With HSE06-D3//r2SCAN+rVV10, we obtain for BuPO3H2 adsorbed on 4H-SiC(0001), with one OH on each top Si atom (coverage 0.56 per nm², intact) (remark: not checked against measurements; an idealized termination) a ΔE_ads (negative means binding) of -1.07 eV.
With r2SCAN+rVV10, we obtain for acetic acid adsorbed on fluorinated bixbyite Y2O3(111), with 3.1 bridging F per nm² (coverage 0.52 per nm², intact) (remark: not checked against measurements; at best metastable, as a reacted form is lower in r2SCAN+rVV10) a ΔE_ads (negative means binding) of -1.39 eV.
With optB88-vdW//rev-vdW-DF2, we obtain for atomic F adsorbed on Ru(0001) precovered with 3.9 C per nm² (1.02 nm² cell) (remark: the same calculation in rev-vdW-DF2 missed its lab check on clean surfaces; the search may have missed a lower arrangement of the layer) a binding energy to the surface (negative if bound) of -3.97 eV and a ΔE_ads relative to the clean surface (positive = weaker adsorption) of 0.28 eV.
With ωB97M-V//r2SCAN+rVV10, we obtain for HfBr4 adsorbed on Si(100)-(2×1) with one OH and one H per dimer, all OH on the same side of the row (adsorbed as the whole molecule, 0.85 per square nanometre) (remark: not checked against measurements) a ΔE_ads (negative means binding) of -1.35 eV.
With rev-vdW-DF2//r2SCAN+rVV10, we obtain for AlMe3 adsorbed on α-cristobalite SiO2(101) with 4.9 F per nm² (coverage 0.61 per nm², intact) (remark: not checked against measurements; counts from the monomer, though the vapour can be largely dimers) a ΔE_ads (negative means binding) of -0.41 eV.
Calculations on O2 on the Si-terminated tetragonal MoSi2(112) surface at an initial O coverage of 7.3 atoms/nm² (surface cell area 1.24 nm²) with RPBE//rev-vdW-DF2 (remark: the same calculation in rev-vdW-DF2 missed its lab check on clean surfaces; the surface itself rearranges; the layer rearranges into a lower form than its reference; an adsorbed state may be short-lived; it may split as it lands; the layer has a lower arrangement that the search missed; may include a further rebuilding of the surface) yield a binding energy to the surface (negative if bound) of -2.97 eV.
Calculations on acetylacetone (enol) adsorbed on β-Si3N4(0001) with 6.0 F and 6.0 NH per nm² (coverage 0.67 per nm², intact) with CCSD(T)-corrected RPA+rSE//r2SCAN+rVV10 (remark: not checked against measurements) yield a ΔE_ads (negative means binding) of -0.55 eV.
Calculations on Ru(dmbd)(CO)3 adsorbed on Ru/Si-terminated CsCl-type RuSi(110) precovered with 1.2 dmbd per nm² (1.7 nm² cell, dmbd: 2,3-dimethylbutadiene) with rev-vdW-DF2 (remark: this method missed its lab check on clean surfaces) yield a binding energy to the surface (negative if bound) of -0.75 eV and a ΔE_ads relative to the clean surface (positive = weaker adsorption) of 0.05 eV.
With RPBE-D3//r2SCAN+rVV10, we obtain for acetylacetone (enol) adsorbed on fluorinated monoclinic HfO2(001), with 7.6 bridging F per nm² (adsorbed as the whole molecule, 0.95 per square nanometre) (remark: not checked against measurements; one of several forms of this termination; the surface is metastable, as it has a lower form) a ΔE_ads (negative means binding) of -1.13 eV.
Calculations on ZrCl4(ads) on Si0.5Ge0.5(100)-(2×1)-Cl, with two Cl per dimer, one on each atom (adsorbed as the whole molecule, 0.82 per square nanometre) with r2SCAN+rVV10 (remark: not checked against measurements; one random arrangement of the alloy) yield a ΔE_ads (negative means binding) of -0.36 eV.
With r2SCAN+rVV10//rev-vdW-DF2, we obtain for Mo(N(CH3)2)4 adsorbed on Mo(110) precovered with 4.6 NH per nm² (surface cell area 1.75 nm²) (remark: the same calculation in rev-vdW-DF2 missed its lab check on clean surfaces) a binding energy to the surface (negative if bound) of -3.17 eV.
Calculations on atomic H adsorbed on Ge(110), with one H on each top Ge atom (adsorbate surface density 0.74 × 10¹⁸ m⁻²) with HSE06-D3//r2SCAN+rVV10 (remark: not checked against measurements; at best metastable, as a reacted form is lower in r2SCAN+rVV10; a bond of the surface opens) yield a ΔE_ads (negative means binding) of -0.91 eV and an adsorption energy E_ads, with ½ E(H2) as the adsorbate reference of 1.35 eV.
Calculations on fluorinated α-Al2O3(0001) (5.1 nm⁻² terminal F, 5.1 nm⁻² bridging F) with adsorbed H2O (adsorbed as the whole molecule, 0.73 per square nanometre) with ωB97M-V//r2SCAN+rVV10 (remark: not checked against measurements; a bond of the surface opens) yield a ΔE_ads (negative means binding) of -1.40 eV.
With rev-vdW-DF2//r2SCAN+rVV10, we obtain for TaCl5 adsorbed on the clean anatase TiO2(101) surface (adsorbed as the whole molecule, 0.86 per square nanometre) (remark: not checked against measurements) a ΔE_ads (negative means binding) of -1.73 eV.
With r2SCAN+rVV10, we obtain for HfCl4 on fluorinated monoclinic ZrO2(-111) with 18.0 F/nm² (adsorbed as the whole molecule, 0.75 per square nanometre) (remark: not checked against measurements; the surface is metastable, as it has a lower form; a bond of the surface opens) a ΔE_ads (negative means binding) of -0.86 eV.
With HSE06-D3//r2SCAN+rVV10, we obtain for RuCp2 adsorbed on amorphous InGaZnO4 with 6.9 OH per nm² (adsorbed as the whole molecule, 0.86 per square nanometre) (remark: not checked against measurements; one small patch, and a learned potential made the glass; the surface is metastable, as it has a lower form) a ΔE_ads (negative means binding) of -1.07 eV.
Calculations on Si(nPr)(OMe)3 adsorbed on bare Cu(111) (coverage 0.67 per nm², intact) with r2SCAN+rVV10 (remark: this method missed its lab check) yield a ΔE_ads (negative means binding) of -1.29 eV.
Calculations on SiMe3Cl adsorbed on TiN(111), with a full layer of NH in the places of the next N (adsorbed as the whole molecule, 1.08 per square nanometre) with vdW-DF2 (remark: not checked against measurements; an idealized termination) yield a ΔE_ads (negative means binding) of -0.44 eV.
With optB88-vdW//rev-vdW-DF2, we obtain for BH2OCH(CH2N(CH3)2)(CH3) adsorbed on Ni(111) (remark: the same calculation in rev-vdW-DF2 missed its lab check) a binding energy to the surface (negative if bound) of -1.72 eV and a formation energy with respect to gaseous BH3, H2O, CH4, NH3 and H2 of 0.87 eV.
Calculations on SiHBr3 adsorbed on Si-terminated tetragonal WSi2(112) with RPBE//rev-vdW-DF2 (remark: the same calculation in rev-vdW-DF2 missed its lab check) yield a binding energy to the surface (negative if bound) of 0.25 eV and a formation energy referenced to gas-phase HBr, SiH4 and H2 of -1.80 eV.
Calculations on adsorption structure of ClF3 on bare, non-hydroxylated β-Ga2O3(010) (adsorbed as the whole molecule, 0.73 per square nanometre) with HSE06-D3//r2SCAN+rVV10 (remark: not checked against measurements; the surface is metastable, as it has a lower form; at best metastable, as a reacted form is lower in r2SCAN+rVV10) yield a ΔE_ads (negative means binding) of -0.88 eV.
Calculations on CH3CCH(ads) on TaSi2(10-12) with Si termination with RPBE//rev-vdW-DF2 (remark: the same calculation in rev-vdW-DF2 missed its lab check) yield a binding energy to the surface (negative if bound) of -1.66 eV and an E_f (vs. CH4(g), H2(g)) of 3.31 eV.
Calculations on SiHCl3 on the bare RuAl(110) surface (adsorbed as the whole molecule, 1.00 per square nanometre) with vdW-DF2 (remark: the same calculation in r2SCAN+rVV10 missed its lab check; at best metastable, as a reacted form is lower in r2SCAN+rVV10) yield a ΔE_ads (negative means binding) of -0.42 eV.